crystal  case  functional  remark  infrared intensity per cell for polarization perpendicular to the surface [km/mol]
Q³ α-cristobalite SiO2(101) surface (4.9 SiOH nm⁻²)  band of the antisymmetric deformation of CH3 bonded to C (2 modes per cell) at the reacting site after the step O-H* + Ru(EtCp)(dmpd) → O-Ru(EtCp)* + Hdmpd (dmpd = 2,4-dimethylpentadienyl), 1.6 nm² cell  PBEsol  not checked against measurements; the product may have lower forms  3.1
Si(110) covered with hydrogen except at the reacting site  band of the Si-H stretch of SiH bonded to Ge and two Si (one mode per cell) at the reacting site before the step Si2H6(g) → Si2H5* + H* (at two bonded surface atoms (bare Ge and bare Ge)), 1.3 nm² cell  r2SCAN+rVV10  not checked against measurements; this method's intensities are noisy on Si and Ge, and weak ones by twofold or more  10